Calculated properties

hafnium oxide (HfO2) (Pca21), defect pair of a C-on-O substitution and a F-on-O substitution, charge +2, spin 1/2, on the O site with 3 Hf at a mean 2.10 Å and the O site with 3 Hf at a mean 2.10 Å, about C1 symmetry, nucleus: O with 4 Hf at 2.12 to 2.23 Å, 4.61 Å from the atom with the most spin | PBEsol on HSE06 geometries (remark: the electron may be partly the host's own) | Fermi contact hyperfine coupling a_iso of ¹⁷O -7.93 MHz | uniaxial hyperfine constant b of the oxygen-17 nucleus (A∥ = a + 2b) -1.70 MHz | ¹⁷O quadrupole coupling constant -1.52 MHz | net spin within the atom's Voronoi cell 0.011 electrons
rutile germanium dioxide, defect pair of an Al-on-Ge substitution and an Al-on-Ge substitution, charge 0, spin 1, about Cs symmetry, nucleus: O with 1 Al at 1.98 Å and 2 Ge at 1.98 to 2.04 Å, 2.86 Å from the atom with the most spin | PBEsol on HSE06 geometries (remark: not a gapped ground state in this method) | Fermi contact hyperfine coupling a_iso of ¹⁷O -8.18 MHz | uniaxial hyperfine constant b of the oxygen-17 nucleus (A∥ = a + 2b) -29.9 MHz | ¹⁷O quadrupole coupling constant -1.82 MHz | net spin within the atom's Voronoi cell 0.403 electrons
α-alumina (R-3c), defect pair of a Zn-on-Al substitution and Cu at an interstitial site, charge +1, spin 1/2, about C1 symmetry, nucleus: O with 4 Al at 1.93 to 2.08 Å and 1 Cu at 1.96 Å, 1.96 Å from the atom with the most spin | PBEsol on HSE06 geometries | Fermi contact hyperfine coupling a_iso of ¹⁷O -28.7 MHz | uniaxial hyperfine constant b of the oxygen-17 nucleus (A∥ = a + 2b) -17.2 MHz | ¹⁷O quadrupole coupling constant 2.37 MHz | net spin within the atom's Voronoi cell 0.098 electrons
monoclinic ZrO2 (P21/c), Sc on Zr's site next to Y on Zr's site, charge -1, spin 1/2, about C1 symmetry, nucleus: O with 2 Zr at 2.05 to 2.12 Å and 1 Sc at 2.08 Å, 2.8 Å from the atom with the most spin | r2SCAN on HSE06 geometries (remark: this charge is never the stable one; in a test radical the isotropic part was over 25% off the all-electron value) | Fermi contact hyperfine coupling a_iso of ¹⁷O -12.9 MHz | uniaxial hyperfine constant b of the oxygen-17 nucleus (A∥ = a + 2b) -10.9 MHz
hafnium silicate (HfSiO4) (I41/amd), Ni-on-Hf substitution, charge 0, spin 1, about C1 symmetry, nucleus: O with 1 Si at 1.61 Å, 1 Ni at 2.05 Å and 1 Hf at 2.21 Å, 2.05 Å from the atom with the most spin | DD-PBE0 on HSE06 geometries | Fermi contact hyperfine coupling a_iso of ¹⁷O -24.0 MHz | uniaxial hyperfine constant b of the oxygen-17 nucleus (A∥ = a + 2b) -3.50 MHz | ¹⁷O quadrupole coupling constant 3.29 MHz | net spin within the atom's Voronoi cell 0.030 electrons
rutile (titanium dioxide), Mo-on-Ti substitution, charge +1, spin 1/2, about Cs symmetry, nucleus: O with 3 Ti at 1.95 Å, 5.44 Å from the atom with the most spin, mean of 2 alike | r2SCAN on HSE06 geometries (remark: its structure isn't quite that of the measured centre; in a test radical the isotropic part was over 25% off the all-electron value) | Fermi contact hyperfine coupling a_iso of ¹⁷O -2.19 MHz | uniaxial hyperfine constant b of the oxygen-17 nucleus (A∥ = a + 2b) -0.07 MHz
hexagonal lanthanum oxide, defect pair of an Al-on-La substitution and a F-on-O substitution, charge 0, spin 1/2, on the O site with 6 La at a mean 2.73 Å, about C1 symmetry, nucleus: O with 4 La at 2.33 to 2.39 Å, 2.39 Å from the atom with the most spin | r2SCAN on HSE06 geometries (remark: the cell is far too small for this state; in a test radical the isotropic part was over 25% off the all-electron value) | Fermi contact hyperfine coupling a_iso of ¹⁷O -4.00 MHz | uniaxial hyperfine constant b of the oxygen-17 nucleus (A∥ = a + 2b) -3.93 MHz
monoclinic gallium oxide, defect pair of an Al-on-Ga substitution and a Fe-on-Ga substitution, charge +1, spin 2, on the Ga site with 6 O at a mean 2.00 Å and the Ga site with 6 O at a mean 2.00 Å, about C1 symmetry, nucleus: O with 2 Ga at 1.84 to 1.94 Å and 1 Fe at 1.97 Å, 1.97 Å from the atom with the most spin | PBEsol on HSE06 geometries (remark: the ground state is unsure) | Fermi contact hyperfine coupling a_iso of ¹⁷O -19.7 MHz | uniaxial hyperfine constant b of the oxygen-17 nucleus (A∥ = a + 2b) -3.21 MHz | ¹⁷O quadrupole coupling constant 3.96 MHz | net spin within the atom's Voronoi cell 0.222 electrons
ZrSiO4 (I41/amd), vacancy of O, charge +1, spin 1/2, about Cs symmetry, nucleus: O with 1 Si at 1.63 Å and 2 Zr at 2.16 to 2.23 Å, 3.51 Å from the atom with the most spin, mean of 2 alike | PBEsol on HSE06 geometries (remark: this charge is never the stable one) | Fermi contact hyperfine coupling a_iso of ¹⁷O -4.16 MHz | uniaxial hyperfine constant b of the oxygen-17 nucleus (A∥ = a + 2b) -2.41 MHz | ¹⁷O quadrupole coupling constant -2.21 MHz | net spin within the atom's Voronoi cell 0.026 electrons
ordered Hf0.5Zr0.5O2 (Pc), defect pair of a Sc-on-Hf substitution and a Si-on-Hf substitution, polar orthorhombic phase, Hf and Zr in alternate (001) planes, charge 0, spin 1/2, about C1 symmetry, nucleus: O with 1 Sc at 2.04 Å, 1 Zr at 2.10 Å and 1 Hf at 2.17 Å, 2.93 Å from the atom with the most spin | r2SCAN on HSE06 geometries (remark: a lower, rearranged state exists; in a test radical the isotropic part was over 25% off the all-electron value) | Fermi contact hyperfine coupling a_iso of ¹⁷O -6.21 MHz | uniaxial hyperfine constant b of the oxygen-17 nucleus (A∥ = a + 2b) -4.65 MHz
wurtzite ZnO (P63mc), Ag on Zn's site next to In on Zn's site, charge +1, spin 1/2, about C1 symmetry, nucleus: O with 3 Zn at 1.93 to 1.99 Å and 1 Ag at 2.07 Å, 2.07 Å from the atom with the most spin | DD-PBE0 on HSE06 geometries | Fermi contact hyperfine coupling a_iso of ¹⁷O -21.2 MHz | uniaxial hyperfine constant b of the oxygen-17 nucleus (A∥ = a + 2b) -24.5 MHz | ¹⁷O quadrupole coupling constant -1.92 MHz | net spin within the atom's Voronoi cell 0.145 electrons
magnesium oxide (MgO) (Fm-3m), defect pair of an Al-on-Mg substitution and a B-on-Mg substitution, charge +1, spin 1/2, about Cs symmetry, nucleus: O with 5 Mg at 1.96 to 2.05 Å, 2.76 Å from the atom with the most spin | DD-PBE0 on HSE06 geometries | Fermi contact hyperfine coupling a_iso of ¹⁷O -40.7 MHz | uniaxial hyperfine constant b of the oxygen-17 nucleus (A∥ = a + 2b) -4.65 MHz | ¹⁷O quadrupole coupling constant 1.63 MHz | net spin within the atom's Voronoi cell 0.041 electrons
α-quartz SiO2 (P3221), Sn on Si's site next to interstitial Cu, charge 0, spin 1/2, about C1 symmetry, nucleus: O with 1 Si at 1.61 Å, 1 Cu at 2.05 Å and 1 Sn at 2.11 Å, 2.11 Å from the atom with the most spin | DD-PBE0 on HSE06 geometries (remark: this charge is never the stable one) | Fermi contact hyperfine coupling a_iso of ¹⁷O -144 MHz | uniaxial hyperfine constant b of the oxygen-17 nucleus (A∥ = a + 2b) -25.2 MHz | ¹⁷O quadrupole coupling constant -2.97 MHz | net spin within the atom's Voronoi cell 0.156 electrons